Formula	Space group	Theory	Computed minimum direct band gap [eV]
trigonal BiGeOsO<sub>6</sub>	P312, no. 149	r²SCAN	1.20
orthorhombic K<sub>5</sub>RbO<sub>2</sub>Cl<sub>2</sub>	Amm2, no. 38	HSE06	2.32
cubic GaCs<sub>2</sub>SbBr<sub>6</sub>	Fm-3m, no. 225	HSE06	0.50
tetragonal MnNaK<sub>2</sub>F<sub>6</sub>	I4/m, no. 87	r2SCAN+U	1.79